| Formula | Case | Theory | Average nearest-neighbor distance [Å] | Vertical height h between the lowest and highest atoms [Å] | Cell parameter a [Å] | Mean separation ⟨d⟩ between tantalum and its 6 closest neighbors [Å] | Mean separation ⟨d⟩ between niobium and its 6 closest neighbors [Å] |
|---|---|---|---|---|---|---|---|
| Ta3NbS8 | sheet | r²SCAN | 2.469 | 3.127 | 6.688 | 2.474 | 2.479 |